Calculated properties

| crystal | space group | system | method | remark | result |
|---|---|---|---|---|---|
| BiAs | - | (100) thin film, thickness of about 11 Å, with substitution of the outermost As by Sb | PBEsol | - | nearest-neighbor distance averaged over all atoms 2.771 angstrom; z<sub>max</sub> − z<sub>min</sub> of the atomic positions 9.028 angstrom; distance from a substituted site to the nearest host atom in the film 2.739 angstrom |
| RuCo2 | P-3m1 | (0001) surface, 18.3 Å film | PBEsol | not the ground state | nearest-neighbor distance averaged over all atoms 2.471 angstrom; distance between the top and bottom atomic planes of the slab 16.28 angstrom; minimum interatomic distance 2.423 angstrom |
| MgBaGe(100) surface | P4/nmm | thickness t = 4.6 Å | PBEsol | - | nearest-neighbor distance averaged over all atoms 2.852 angstrom; distance between the top and bottom atomic planes of the slab 3.501 angstrom; minimum interatomic distance 2.695 angstrom |
| Mo<sub>5</sub>Ti<sub>2</sub>(001) surface | C2/m | thickness t = 13.9 Å | PBEsol | - | nearest-neighbor distance averaged over all atoms 2.605 angstrom; distance between the top and bottom atomic planes of the slab 12.59 angstrom; minimum interatomic distance 2.451 angstrom |
| MoHfSi(010) surface | Pnma | thickness t = 5.2 Å | PBEsol | - | nearest-neighbor distance averaged over all atoms 2.565 angstrom; distance between the top and bottom atomic planes of the slab 3.777 angstrom; minimum interatomic distance 2.478 angstrom |
| NaC(110) surface | I4<sub>1</sub>/acd | thickness t = 7.1 Å | PBEsol | - | nearest-neighbor distance averaged over all atoms 1.889 angstrom; distance between the top and bottom atomic planes of the slab 5.696 angstrom; minimum interatomic distance 1.261 angstrom |
| Sn2SSe3 | Pm | sheet, 2 layers | PBE+D3(BJ) | - | nearest-neighbor distance averaged over all atoms 2.665 angstrom; z<sub>max</sub> − z<sub>min</sub> of the atomic positions 9.205 angstrom; average interlayer spacing 5.982 angstrom |
| D019 Co<sub>3</sub>W(0001) surface | P6<sub>3</sub>/mmc | thickness t = 6.1 Å | PBEsol | - | nearest-neighbor distance averaged over all atoms 2.457 angstrom; distance between the top and bottom atomic planes of the slab 4.003 angstrom; minimum interatomic distance 2.444 angstrom |
| AlInPAs(11-20) surface | P3m1 | thickness t = 6.2 Å | PBE | - | nearest-neighbor distance averaged over all atoms 2.447 angstrom; distance between the top and bottom atomic planes of the slab 4.841 angstrom; minimum interatomic distance 2.341 angstrom |
| GaScN<sub>2</sub>(10-10) surface | R-3m | thickness t = 5.4 Å | PBE | - | nearest-neighbor distance averaged over all atoms 1.942 angstrom; minimum interatomic distance 1.853 angstrom |
| hcp Mg | P63/mmc | (10-10) surface, 11.0 Å film | PBEsol | - | nearest-neighbor distance averaged over all atoms 3.104 angstrom; distance between the top and bottom atomic planes of the slab 8.896 angstrom; minimum interatomic distance 3.101 angstrom |
| LiSbF<sub>2</sub>Br<sub>2</sub>(100) surface | Pmn2<sub>1</sub> | thickness t = 5.9 Å | PBEsol | - | nearest-neighbor distance averaged over all atoms 2.171 angstrom; distance between the top and bottom atomic planes of the slab 5.981 angstrom; minimum interatomic distance 1.864 angstrom |
| Ga<sub>3</sub>InAs<sub>4</sub>(010) surface | Cm | thickness t = 10.2 Å | PBEsol | - | nearest-neighbor distance averaged over all atoms 2.469 angstrom; distance between the top and bottom atomic planes of the slab 8.858 angstrom; minimum interatomic distance 2.416 angstrom |
| GaInAsSb(11-20) surface | R3m | thickness t = 6.4 Å | LDA | - | nearest-neighbor distance averaged over all atoms 2.544 angstrom; distance between the top and bottom atomic planes of the slab 5.110 angstrom; minimum interatomic distance 2.443 angstrom |
| ZrWC2 | - | (11-20) film, about 9 Å thick (on the ordered crystal's own axes), with Mo for the outermost W | PBEsol | - | nearest-neighbor distance averaged over all atoms 2.136 angstrom; z<sub>max</sub> − z<sub>min</sub> of the atomic positions 7.911 angstrom; distance from a substituted site to the nearest host atom in the film 2.025 angstrom |
| AlN | F-43m | (110) surface, 9.3 Å film | PBE | - | nearest-neighbor distance averaged over all atoms 1.856 angstrom; distance between the top and bottom atomic planes of the slab 7.758 angstrom; minimum interatomic distance 1.794 angstrom |
| CuAgBr<sub>2</sub>(11-20) surface | R3m | thickness t = 6.3 Å | PBE | - | nearest-neighbor distance averaged over all atoms 2.465 angstrom; distance between the top and bottom atomic planes of the slab 4.909 angstrom; minimum interatomic distance 2.315 angstrom |
| PdTeSe(11-20) surface | P3m1 | thickness t = 3.9 Å | PBEsol | - | nearest-neighbor distance averaged over all atoms 2.516 angstrom; distance between the top and bottom atomic planes of the slab 2.829 angstrom; minimum interatomic distance 2.511 angstrom |
| NiPd<sub>2</sub>Co(110) surface | Pmm2 | thickness t = 8.5 Å | PBEsol | - | nearest-neighbor distance averaged over all atoms 2.467 angstrom; distance between the top and bottom atomic planes of the slab 6.513 angstrom; minimum interatomic distance 2.426 angstrom |
| Ga<sub>4</sub>As<sub>3</sub>Sb(010) surface | Cm | thickness t = 6.1 Å | PBEsol | - | nearest-neighbor distance averaged over all atoms 2.472 angstrom; distance between the top and bottom atomic planes of the slab 4.829 angstrom; minimum interatomic distance 2.421 angstrom |
| M-type LuTaO4 | C2/c | (010) surface, 10.9 Å film | PBE | - | nearest-neighbor distance averaged over all atoms 1.941 angstrom; distance between the top and bottom atomic planes of the slab 10.14 angstrom; minimum interatomic distance 1.870 angstrom |
| BiAlO<sub>3</sub>(11-20) surface | R-3 | thickness t = 5.0 Å | PBEsol | - | nearest-neighbor distance averaged over all atoms 1.901 angstrom; distance between the top and bottom atomic planes of the slab 4.294 angstrom; minimum interatomic distance 1.754 angstrom |
| MoWSi<sub>4</sub>(100) surface | Cmmm | thickness t = 9.1 Å | PBE | - | nearest-neighbor distance averaged over all atoms 2.542 angstrom; distance between the top and bottom atomic planes of the slab 6.886 angstrom; minimum interatomic distance 2.516 angstrom |
| GeSb2Se2Te2 | R-3m | (11-20) surface, 8.5 Å film | PBEsol | - | nearest-neighbor distance averaged over all atoms 2.649 angstrom; distance between the top and bottom atomic planes of the slab 6.820 angstrom; minimum interatomic distance 2.519 angstrom |